Q: What does DFT (PBE) give for B1 InN (remark: doubtful)?
A: The density of states within about 0.2 eV of the Fermi level is 0.008 states/eV per atom.

Task: estimate the r2SCAN meta-GGA result for the (100) surface of PtPdGeSi in Pmn21 (7.2 Å film).
Answer: density of states within about 0.2 eV of the Fermi level 0.420 states/eV per atom

Task: estimate the DFT-LDA result for a (100)-oriented surface of MgSn intermetallic in Pmmn (slab thickness = 10.6 Å).
Answer: density of states within about 0.2 eV of the Fermi level 0.441 states/eV per atom

Q: What does DFT (PBEsol) give for a (111)-oriented surface of Pt3Au intermetallic in Pm-3m (slab thickness = 6.9 Å) (remark: doubtful)?
A: The density of states within about 0.2 eV of the Fermi level is 1.396 states/eV per atom.

Task: estimate the PBE+D3(BJ) result for a (100)-oriented surface of Ag2CuIn intermetallic in I-4m2 (slab thickness = 8.1 Å) (remark: doubtful).
Answer: density of states within about 0.2 eV of the Fermi level 0.311 states/eV per atom

Q: What does DFT (PBEsol) give for the (001) surface of rutile VO2 in P42/mnm (5.6 Å film)?
A: The density of states within about 0.2 eV of the Fermi level is 0.491 states/eV per atom, the spin polarisation near the Fermi level is 93.25 % and the largest spin moment on one atom is 0.809 μB.

Task: estimate the DFT-LDA result for a (101)-oriented surface of zirconium silicide (Zr2Si) in I4/mcm (slab thickness = 4.1 Å).
Answer: density of states within about 0.2 eV of the Fermi level 1.079 states/eV per atom

Task: estimate the DFT-LDA result for a (110)-oriented film of Sn (ca. 12 Å thick, outermost tin exchanged for indium).
Answer: density of states within about 0.2 eV of the Fermi level 0.652 states/eV per atom